Simulation summary

Q: What does r2SCAN give for an O atom (bonded to 2 Ga and 1 Zn; 3.15 Å from the defect) at an O vacancy (charge +2; the missing O was bonded to 2 In and 1 Zn; nearest metals In at 2.2 Å, In at 2.5 Å, Zn at 2.7 Å, Ga at 3.4 Å and Ga at 3.5 Å) in amorphous indium gallium zinc oxide with an atomic ratio of In:Ga:Zn = 1:3:2 (remark: not checked against measurements; a learned potential made the glass; includes a lasting rearrangement of the glass; without the cell's charged background, about 0.2 eV higher per unit of positive charge; with the core hole its sign may differ)?
A: The ΔE_B(O 1s, initial state) with respect to the pristine-film O average is 0.31 eV and the change in the atom's initial-state O 1s binding energy on introducing the defect is 0.18 eV.

Task: estimate the HSE06 result for Tl on Si's site in diamond cubic Si in Fd-3m (net spin 1 μB at charge 0 and 0 μB at charge -1).
Answer: mass-weighted displacement ΔQ between charge states 0 and -1 1.67 amu^½ Å and maximum ionic displacement between the 0 and -1 charge states 0.09 angstrom

Q: What does r²SCAN+rVV10 give for the etch step (*O)SiF3 + CF2(g) → SiF3-CF2-*O (CF2 inserting into the Si-O back bond; once the site has reacted with 2 HF) on (101)-oriented α-cristobalite SiO2 with 4.9 single surface silanol groups per square nanometer (in-plane cell area of 1.63 nm²) (remark: this method missed its lab check on barriers)?
A: The intrinsic activation barrier (referenced to the adsorbed reactants) is 0.72 eV, the transition-state energy relative to the separated reactants is 0.31 eV and the E_a,rev is 1.20 eV.

Q: What does r2SCAN give for H diffusion along the Σ5(310)[001] STGB in fcc Rh (remark: this method missed its lab check)?
A: The E_m of interstitial H along [001] is 0.16 eV and the E_m of interstitial H along [1-30] is 0.10 eV.